Simulation summary

a-In-Zn-O (cation ratio In:Zn = 1:5), 14 non-hydroxyl O atoms (those within 4 Å of the defect) at interstitial H (charge +1; as a hydroxyl; nearest metals Zn at 2.3 Å, Zn at 2.4 Å, Zn at 2.6 Å, Zn at 2.7 Å and Zn at 2.8 Å); DFT-r2SCAN (remark: not checked against measurements; a learned potential made the glass; includes a lasting rearrangement of the glass; without the cell's charged background, about 0.2 eV higher per unit of positive charge); mean O 1s binding energy shift in the initial-state approximation, relative to the same atoms without the defect: 0.03 eV
a-In-Ga-O (cation ratio In:Ga = 1:5), 14 O atoms (those within 4 Å of the defect) at interstitial H (charge -1; as H on metal; nearest metals Ga at 1.5 Å, Ga at 2.7 Å, Ga at 2.9 Å, In at 3.2 Å and Ga at 3.3 Å); DFT-r2SCAN (remark: not checked against measurements; a learned potential made the glass; usually not the lowest form at this charge; includes a lasting rearrangement of the glass; without the cell's charged background, about 0.2 eV higher per unit of positive charge); mean O 1s binding energy shift in the initial-state approximation, relative to the same atoms without the defect: -0.03 eV
a-In-Zn-O (cation ratio In:Zn = 5:1), 13 O atoms (those within 4 Å of the defect) at an O vacancy (charge 0; the missing O was bonded to 3 In and 1 Zn; nearest metals In at 2.0 Å, In at 2.2 Å, In at 2.5 Å, Zn at 3.3 Å and In at 3.5 Å); DFT-r2SCAN (remark: not checked against measurements; a learned potential made the glass; it may ionize in a larger cell); mean O 1s binding energy shift in the initial-state approximation, relative to the same atoms without the defect: 0.00 eV
a-In-Ga-O (cation ratio In:Ga = 2:1), 11 O atoms (those within 4 Å of the defect) at an O vacancy (charge +2; the missing O was bonded to 3 In and 1 Ga; nearest metals In at 2.4 Å, Ga at 2.5 Å, In at 2.5 Å, In at 2.6 Å and Ga at 3.3 Å); DFT-r2SCAN (remark: not checked against measurements; a learned potential made the glass; includes a lasting rearrangement of the glass; without the cell's charged background, about 0.2 eV higher per unit of positive charge); mean O 1s binding energy shift in the initial-state approximation, relative to the same atoms without the defect: 0.23 eV
amorphous oxide with a metal composition of In:Ga:Zn = 5:1:6, 12 O atoms (those within 4 Å of the defect) at an O vacancy holding one H (charge +1; as H on metal; the missing O was bonded to 2 In and 2 Zn; nearest metals Zn at 1.7 Å, In at 2.0 Å, In at 2.6 Å, Zn at 2.8 Å and Zn at 3.0 Å); DFT-r2SCAN (remark: not checked against measurements; a learned potential made the glass; without the cell's charged background, about 0.2 eV higher per unit of positive charge); mean O 1s binding energy shift in the initial-state approximation, relative to the same atoms without the defect: 0.06 eV
a-In-Ga-O (cation ratio In:Ga = 3:1), 20 O atoms (those within 4 Å of the defect) at an O vacancy with one H 3.6 Å away (charge -1; as H on metal; the missing O was bonded to 3 In and 1 Ga; the metals nearest to the vacant site are Ga at 1.3 Å, In at 1.7 Å, In at 2.6 Å, In at 2.6 Å and In at 3.7 Å); DFT-r2SCAN (remark: not checked against measurements; a learned potential made the glass; metals trap two of the electrons, and in HSE06 such forms are almost never as stable as charge +1; without the cell's charged background, about 0.2 eV higher per unit of positive charge); mean O 1s binding energy shift in the initial-state approximation, relative to the same atoms without the defect: -0.05 eV
Ga<sub>2</sub>O<sub>3</sub> in the amorphous phase, 12 O atoms (those within 4 Å of the defect) at interstitial H (charge -1; as H on metal; nearest metals Ga at 1.5 Å, Ga at 2.4 Å, Ga at 3.1 Å, Ga at 3.2 Å and Ga at 3.3 Å); DFT-r2SCAN (remark: not checked against measurements; a learned potential made the glass; usually not the lowest form at this charge; without the cell's charged background, about 0.2 eV higher per unit of positive charge); mean O 1s binding energy shift in the initial-state approximation, relative to the same atoms without the defect: -0.28 eV
amorphous oxide with a metal composition of In:Ga:Zn = 1:4:1, 15 O atoms (those within 4 Å of the defect) at an O vacancy holding one H (charge -1; as H on metal; the missing O was bonded to 1 In, 1 Ga and 2 Zn; nearest metals Zn at 1.9 Å, Zn at 2.0 Å, Ga at 2.2 Å, In at 2.2 Å and Ga at 3.4 Å); DFT-r2SCAN (remark: not checked against measurements; a learned potential made the glass; metals trap two of the electrons, and in HSE06 such forms are almost never as stable as charge +1; includes a lasting rearrangement of the glass; without the cell's charged background, about 0.2 eV higher per unit of positive charge); mean O 1s binding energy shift in the initial-state approximation, relative to the same atoms without the defect: 0.04 eV
a-In-Zn-O (cation ratio In:Zn = 1:2), 13 O atoms (those within 4 Å of the defect) at interstitial H (charge -1; as H on metal; nearest metals Zn at 1.6 Å, In at 1.9 Å, Zn at 2.1 Å, Zn at 2.6 Å and Zn at 3.2 Å); DFT-r2SCAN (remark: not checked against measurements; a learned potential made the glass; usually not the lowest form at this charge; without the cell's charged background, about 0.2 eV higher per unit of positive charge); mean O 1s binding energy shift in the initial-state approximation, relative to the same atoms without the defect: -0.13 eV
a-In-Zn-O (cation ratio In:Zn = 1:3), 18 non-hydroxyl O atoms (those within 4 Å of the defect) at an O vacancy holding two H (charge +2; as one H on metal and a hydroxyl; the missing O was bonded to 1 In and 3 Zn; nearest metals In at 1.9 Å, Zn at 2.2 Å, Zn at 2.2 Å, Zn at 2.3 Å and In at 3.3 Å); DFT-r2SCAN (remark: not checked against measurements; a learned potential made the glass; without the cell's charged background, about 0.2 eV higher per unit of positive charge); mean O 1s binding energy shift in the initial-state approximation, relative to the same atoms without the defect: 0.15 eV
amorphous In-Ga-Zn oxide (In:Ga:Zn = 2:1:3), 11 O atoms (those within 4 Å of the defect) at an O vacancy (charge +2; the missing O was bonded to 3 In and 1 Zn; nearest metals Zn at 2.1 Å, In at 2.2 Å, In at 2.4 Å, In at 2.6 Å and In at 3.5 Å); DFT-r2SCAN (remark: not checked against measurements; a learned potential made the glass; includes a lasting rearrangement of the glass; without the cell's charged background, about 0.2 eV higher per unit of positive charge); mean O 1s binding energy shift in the initial-state approximation, relative to the same atoms without the defect: 0.17 eV
amorphous In-Ga-Zn oxide (In:Ga:Zn = 4:1:1), 12 O atoms (those within 4 Å of the defect) at an O vacancy holding one H (charge +1; as H on metal; the missing O was bonded to 3 In and 1 Zn; nearest metals In at 2.2 Å, In at 2.3 Å, Zn at 2.5 Å, In at 2.6 Å and Ga at 3.3 Å); DFT-r2SCAN (remark: not checked against measurements; a learned potential made the glass; without the cell's charged background, about 0.2 eV higher per unit of positive charge); mean O 1s binding energy shift in the initial-state approximation, relative to the same atoms without the defect: 0.17 eV